First-principles data

Q: What does r2SCAN meta-GGA give for As_Ge in Ti4Co7Ge6 in #229 (1/12 substitution)?
A: The lattice parameter a is 7.592 Å, the mean dopant–neighbour distance over the 5 closest atoms is 2.341 Å and the per-atom volume change ΔV/V_0 is 0.067 %.

Task: estimate the DFT (PBEsol) result for SrPt4Ge2 in #136.
Answer: density of electronic states g(E) within roughly 0.4 eV on either side of the Fermi level 0.417 states/eV per atom

Task: estimate the BLYP result for Co3Cu4 (110) in #44 (10.1 Å thin film).
Answer: net spin moment 0.68 μ_B/atom

Q: What does DFT (PBEsol) give for Pd12Al3Cd in #229?
A: The formation energy is -0.52 eV/atom.

Task: estimate the r²SCAN+D3(BJ) result for a neutral Br interstitial in ReCl2Br2 in Immm (30-atom cell).
Answer: total spin moment per cell 1 μ_B and largest atomic spin magnetic moment 1.183 μ_B

Task: estimate the DFT-LDA result for a sheet of CuTeSeCl in #14 (2-layer-thick film).
Answer: E_vac − E_CBM 4.36 eV

Task: estimate the MACE-MPA-0 (machine-learned potential) result for K2ZrCl4Br2 in #87.
Answer: formation energy -1.97 eV/atom

Task: estimate the AM05 result for PtCuAl3 in #156 (remark: doubtful: it includes the strain energy of another functional's geometry).
Answer: formation energy -0.55 eV/atom

Task: estimate the HSE06 hybrid DFT result for La3BiIn4O12 in #6.
Answer: average distance from Bi to its 8 nearest neighbors 2.658 Å and average distance from La to its 8 nearest neighbors 2.604 Å

Task: estimate the vdW-DF-C09 result for MnFe2Co (11-20) in #187 (7.3 Å thin film) (remark: doubtful).
Answer: electron work function 3.95 eV

Task: estimate the optB88-vdW result for MgAg2SiTe2S2 in C2.
Answer: formation energy -0.49 eV/atom

Q: What does DFT (PBEsol) give for Ag_Sr in rock-salt strontium monoxide in #225 (1/16 substitution) (remark: doubtful)?
A: The total spin moment per cell is 0.998 μ_B and the largest atomic spin magnetic moment is 0.236 μ_B.

Q: What does DFT (PBEsol) give for a neutral H interstitial in V2Pd in Fd-3m (24-atom cell, V-rich)?
A: The defect formation enthalpy ΔH_f is 0.05 eV.

Task: estimate the MACE-MPA-0 (machine-learned potential) result for TiFeCoGa in F-43m.
Answer: formation energy -0.45 eV/atom

Q: What does rVV10+U give for La2PdZnAs2O2 in #115?
A: The density of electronic states g(E) within roughly 0.4 eV on either side of the Fermi level is 0.396 states/eV per atom.

Q: What does HSE06 hybrid DFT give for ordered Pd4Se0.5S0.5 in #81 (remark: doubtful: it includes the strain energy of another functional's geometry)?
A: The mixing energy relative to Pd4Se and Pd4S in the P-421c structure is 1.396 meV atom⁻¹.

Q: What does mBEEF give for the (001) surface of Pt8Te in I4/mmm (5.9 Å film)?
A: The electron work function is 5.60 eV.

Task: estimate the HSE06 hybrid DFT result for VMoNi8 in #83.
Answer: calculated band gap E_g 0.00 eV

Task: estimate the OFR2 result for Fe3Pt2Ni7 in #115 (remark: doubtful: it includes the strain energy of another functional's geometry).
Answer: formation energy -0.13 eV/atom

Q: What does SOGGA give for V_In⁰ (site 3 of 3) in Au4In7Bi in #215 (periodic cell with 24 atoms)?
A: The density of electronic states g(E) within roughly 0.4 eV on either side of the Fermi level is 0.346 states/eV per atom.

Task: estimate the PET-MAD-S 1.6 (machine-learned potential) result for Sr2Ir3CuGa4 in #115.
Answer: bulk modulus K 104 GPa

Task: estimate the MGGAC result for Sr2MgV2O8 in #166.
Answer: average electron effective mass 2.20 m0

Task: estimate the HSE12 result for a (100) slab of LuScO3 (lutetium scandium oxide) in #62 (11.3 Å thin film).
Answer: calculated lowest direct bandgap 5.062 eV

Task: estimate the HSE06 hybrid DFT result for BaH2TeO2F4 (100) in #31 (16.4 Å thin film).
Answer: E_vac − E_CBM 1.49 eV